First-principles data

compound & space group & system & functional & remark & result & experiment \\
\hline
Zr4GaC2 & Cmcm & Ta_Zr (4-fold site), 1 in 24 & rev-vdW-DF2 & - & density of states within about 0.4 eV of the Fermi level 0.510 states/eV per atom & - \\
ordered Ge0.75Si0.25 & P21/m & neutral V_Ge (site 3 of 3), 32-atom cell & DFT-LDA & - & theoretical gap between filled and empty levels 0.000 eV & - \\
GdCuOSe & P4/nmm & - & HISS & - & net moment 1.75 μB/atom & - \\
CdZn5O6 & C2/m & neutral Zn vacancy (site 3 of 3), 24-atom cell & HSE & - & theoretical widest gap near the Fermi level 1.841 eV; theoretical gap between filled and empty levels 0.000 eV; net spin moment of the cell 2 μB; largest spin moment on one atom 0.182 μB & - \\
ordered In0.5Ga0.5Se & R3m & Cd_Ga (site 1 of 2), 1 in 8 & PET-OMat-S+D3(BJ) (machine-learned potential) & - & substitution energy 0.71 eV & - \\
MgCu2SiSTe3 & Cm & - & HSE & - & volume 25.4 Å³/atom & - \\
NaAu3HfTe4 & P-43m & neutral V_Na, 36-atom cell & r²SCAN & - & theoretical widest gap near the Fermi level 0.849 eV; theoretical gap between filled and empty levels 0.000 eV & - \\
PdAuCuSn2 & P3m1 & (11-20) surface, 4.4 Å film & GGA-PBEsol & - & theoretical band gap 0.00 eV & - \\
stannite Cu2ZnSiTe4 & I-42m & Sc substituting for Zn, 1 in 5 & DFT-LDA & - & theoretical widest gap near the Fermi level 0.240 eV; theoretical gap between filled and empty levels 0.000 eV & undoped Cu2ZnSiTe4 (stannite, I-42m): band gap 1.47 eV (300 K, direct) \\
ordered CdS0.75Se0.25 & Pmn21 & - & N12 & - & theoretical widest gap near the Fermi level 1.166 eV; theoretical gap between filled and empty levels 1.166 eV & - \\
MnFe2Ni4Ga & Amm2 & - & GGA-PBEsol & - & density of states within about 0.4 eV of the Fermi level 1.011 states/eV per atom; spin polarisation near the Fermi level -28.34 %; shear modulus (Hill average) 70.83 GPa; Young's modulus (Hill average) 187.2 GPa; highest zone-centre vibration of the computed cell 296.9 cm⁻¹; largest spin moment on one atom 2.931 μB & - \\
Sn5SSe4 & I4/mmm & - & GGA-PBEsol & - & elastic constant C44 16.69 GPa; Poisson's ratio (Hill average) 0.274; longitudinal speed of sound in a polycrystal 4.005 km/s; transverse speed of sound in a polycrystal 2.234 km/s; elastic Debye temperature 250.8 K & - \\
Pt3Sn4 & C2/m & (001) surface, 10.8 Å film & HSE12s & doubtful: it includes the strain energy of another functional's geometry & surface energy 0.90 J/m2 & - \\
Sn5O6 & P21/c & - & r2SCAN+rVV10 & - & lattice constant a 13.54 Å; lattice constant b 4.845 Å; lattice constant c 5.771 Å; β of the conventional cell 91.94 ° & - \\
Ti8Ga4CN3 & P-3m1 & - & HSE & - & density of states within about 0.4 eV of the Fermi level 0.292 states/eV per atom & - \\
La6GaSb2 & P-62m & (10-10) surface, 14.7 Å film & r2SCAN+D3(BJ)-ATM+SOC & doubtful: it includes the strain energy of another functional's geometry & surface energy 0.91 J/m2 & - \\
Au5Al & P-62m & neutral H_i, 36-atom cell, Au-rich & BEEF-vdW & doubtful: it includes the strain energy of another functional's geometry & defect formation energy 1.47 eV & - \\
Se2S & C2 & - & HSE06+D3(BJ) & - & theoretical widest gap near the Fermi level 2.053 eV; theoretical gap between filled and empty levels 2.053 eV & - \\
Cd2Hg2SSe3 & Amm2 & - & SCAN+rVV10 & - & volume 27.7 Å³/atom & - \\
Hf2Au8Zn & C2/m & - & r²SCAN & - & density of states within about 0.4 eV of the Fermi level 0.299 states/eV per atom & - \\
SnGePbSi5 & Cm & - & GGA-PBEsol & - & density of states within about 0.4 eV of the Fermi level 0.111 states/eV per atom & - \\
Ca2La3Ir2 & C2/m & (110) surface, 3.7 Å film & SevenNet-0 (machine-learned potential) & - & surface energy 0.58 J/m2 & - \\
Li3Al2GaO6 & C2/m & - & SevenNet-0 (machine-learned potential) & - & energy of formation -2.50 eV/atom & - \\
Mo5B2P & Fmmm & - & HSE & - & density of states within about 0.4 eV of the Fermi level 0.502 states/eV per atom & - \\